Computed values

| Formula | Symmetry | Method | Result |
|---|---|---|---|
| NaBaB9O15 | R3c | r2SCAN | K/μ 2.19; longitudinal speed of sound 5.48 km/s; shear sound velocity 2.92 km/s; average speed of sound 3.26 km/s; θD 425 K; minimum lattice thermal conductivity 1.2 W/(m K) |
| tantalum manganese boride TaMnB₃ | Cmcm | r2SCAN | mean Bader effective charge QB of Ta 1.57 e; mean Bader effective charge QB of Mn 0.71 e; mean Bader effective charge QB of B -0.76 e |